First-principles data

The initial uptake of tricarbonyl(cycloheptatriene)molybdenum after the inhibitor butanal (100 Pa; a layer with a one-molecule gap in each cell wherever it stays) on clean (110) surface of molybdenum in comparison with amorphous SiO<sub>2</sub> bearing 4.1 OH per square nanometer (precursor at 10 Pa) was studied in transition-state theory on r2SCAN+rVV10 (no better than guessing on published processes) (remark: this method missed its lab check on sticking probabilities; first steps on ideal surfaces, not a film's selectivity; one patch of a glass that a learned potential made; the limits are for a further step that takes 1 s or no time; the slab has a lower form; this approach missed its lab check on selectivity; uptake on Mo(110) is rough; uptake on SiO2 may be too low), where its lower limit of log10 of the uptake rate on Mo(110) over that on SiO2 (250 °C) equals -20.9, its lower limit of log10 of the uptake rate on Mo(110) over that on SiO2 (350 °C) equals -18.0, its upper limit of log10 of the uptake rate on Mo(110) over that on SiO2 (250 °C) equals -18.2 and its upper limit of log10 of the uptake rate on Mo(110) over that on SiO2 (350 °C) equals -13.7.